Computed values

BaMnO₃ (space group R-3m) by r2SCAN => crystal density 6.34 g/cm^3, E_coh 5.35 eV per atom [observed: BaMnO3 (β, hexagonal, P63/mmc): density = 6.11 g/cm³ (X-ray density)]
Ta5Cu4Si4 (space group I4/m) by PBE => cell volume per atom 14.4 A^3/atom
AgF₂ (space group Cmce) by r2SCAN => crystal density 5.79 g/cm^3, energy above the convex hull of competing phases -91 meV atom⁻¹, E_coh 2.87 eV per atom [observed: AgF2 (orthorhombic, Pbca): density = 5.942 g/cm³]
Ba₂Ni₂Cl (space group P-6m2) by r2SCAN => formation energy per atom -0.87 eV per atom
KRuWO₆ (space group Pmmm) by r2SCAN => cell volume per atom 12.5 A^3/atom
LiMo2O4 (space group P21) by r2SCAN+U => net magnetization 0.71 μB per atom
KNiIO₆ (space group P312) by r2SCAN+rVV10 => B0 67 GPa
NO₂ (space group P2₁/m) by r2SCAN+D4 => crystal density 1.91 g/cm^3, energy above the convex hull of competing phases 102 meV atom⁻¹ [observed: NO2 (solid, Im-3): density = 1.979 g/cm³ (78 K)]
LiRaIr (space group P6₃/mmc) by r2SCAN => formation energy per atom 0.08 eV per atom
AgNiCl₄ (space group P2/m) by r2SCAN+U+rVV10 => crystal density 3.95 g/cm^3, energy above the convex hull of competing phases 33 meV atom⁻¹
Rb₃Nb₅O₁₀ (space group Amm2) by r2SCAN => cell volume per atom 14.8 A^3/atom
CaLaNi10 (space group P6/mmm) by r2SCAN => cell volume per atom 13.7 A^3/atom
KSnF₅ (space group C222₁) by PBE => net magnetization 0.00 μB per atom
NiGeS (space group Pca2₁) by r2SCAN+rVV10 => B0 131 GPa
Mg₃Br₄Cl₂ (space group C2/m) by G0W0@r2SCAN, before the exciton => theoretical fundamental gap from G0W0 without electron–hole interaction 7.53 eV
Th₂MnAl₄ (space group Cmcm) by r2SCAN => formation energy per atom -0.42 eV per atom
NaFeMo₂O₈ (space group C2/c) by r2SCAN+U => largest atom-resolved magnetic moment 4.02 Bohr magnetons, magnetization 0.00 T, E(lowest non-FM order) − E(FM) -3 meV per magnetic atom
GdScAl₂ (space group P4/mmm) by r2SCAN => net magnetization 0.00 μB per atom
ZnPdF₆ (space group R-3) by HSE06 => theoretical electronic band gap 3.93 eV
CsHgClF₂ (space group I4/mcm) by r2SCAN => net magnetization 0.00 μB per atom
Li₂BiFe₃O₈ (space group R-3m) by r2SCAN+U => largest atom-resolved magnetic moment 4.00 Bohr magnetons, magnetization 0.00 T, E(lowest non-FM order) − E(FM) -5 meV per magnetic atom
InN₃ (space group I4/mcm) by r2SCAN => net magnetization 0.00 μB per atom
CuNi2InS4 (space group I-42m) by r2SCAN => formation energy per atom -0.50 eV per atom
KCuCoO₃ (space group C2/c) by r2SCAN => maximum altermagnetic splitting ΔE_max 0.66 eV, average AM spin splitting 0.156 eV, E(lowest non-altermagnetic order) − E(lowest altermagnetic order) 10.0 meV per magnetic atom
Pb₂O(OH)I (space group C2/m) by r2SCAN+rVV10 => formation energy per atom -1.03 eV per atom
RbAgH2 (space group Immm) by AFQMC on cohesion (against r2SCAN) => ΔE_coh (AFQMC − DFT) -0.04 eV per atom
KNaMg2F6 (space group Fm-3m) by HSE06 => theoretical lowest direct bandgap 8.69 eV, crystal density 3.01 g/cm^3, energy above the convex hull of competing phases 26 meV atom⁻¹
Cs₂PbCdBr₆ (space group Fm-3m) by r2SCAN+rVV10 => formation energy per atom -1.47 eV per atom
NaSr₂ReO₆ (space group P2₁/c) by r2SCAN => optical dielectric constant calculated with r2SCAN 3.92
Lu₂NiIr₃ (space group R-3m) by PBE => crystal density 16.13 g/cm^3, E_coh 6.60 eV per atom, D(EF) 0.77 per eV per atom
PtBe₂Al (space group I4/mmm) by r2SCAN => net magnetization 0.00 μB per atom
Cu2PtCl6 (space group R-3) by r2SCAN+rVV10 => formation energy per atom -0.71 eV per atom